Simulation summary

HSE06+D3, of the electrons alone, at long wavelengths predicts that tetragonal ordered Cd0.5Zn0.5Te (space group I-42d) has a Δn of 0.020 and a refractive index n of 2.682.

HSE06, of the electrons alone, at long wavelengths predicts that K3As4OBr2Cl4F7 (space group P1) has a Δn of 0.286 and a refractive index n of 1.551.

B3LYP, of the electrons alone, at long wavelengths gives Li2Ti3Pt2AuAl3 (space group Imm2) a Δn of 0.063 and a refractive index n of 4.393.

r2SCAN+U, of the electrons alone, at long wavelengths predicts that monoclinic calcium metavanadate (space group C2/m) has a Δn of 0.358 and a refractive index n of 2.162.

HSE06, of the electrons alone, at long wavelengths gives orthorhombic tellurium(IV) oxide (space group Fdd2) a Δn of 0.425 and a refractive index n of 2.011. As measured, TeO2 (phase not stated) has a refractive index of 2.35 (visible). As measured, TeO2 (tellurite, Pbca) has a size of the birefringence of 0.35 (single crystal, at 671 nm).

r2SCANh, of the electrons alone, at long wavelengths gives Cs2Au2CdP2 (space group C2/m) a Δn of 0.492 and a refractive index n of 2.178.

PBEsol+U, of the electrons alone, at long wavelengths gives tetragonal FeMg4O5 (space group I4/m) a Δn of 0.053 and a refractive index n of 1.927.

r2SCAN, of the electrons alone, at long wavelengths predicts that double perovskite Ba2ScTaO6 (space group Fm-3m) has a Δn of 0.000 and a refractive index n of 2.134.

r2SCAN, of the electrons alone, at long wavelengths gives monoclinic CaMg5N6O2Ta2 (space group Pm) a Δn of 0.194 and a refractive index n of 2.593.

r2SCAN, of the electrons alone, at long wavelengths predicts that Li2ScAlS4 (space group C2) has a Δn of 0.059 and a refractive index n of 2.436.

HSE06, on the structure from r2SCAN, of the electrons alone, at long wavelengths gives monoclinic gadolinium metaborate (space group C2/m) a Δn of 0.136 and a refractive index n of 1.651.

r2SCAN, of the electrons alone, at long wavelengths predicts that orthorhombic magnesium potassium phosphate (space group Pna21) has a Δn of 0.010 and a refractive index n of 1.506.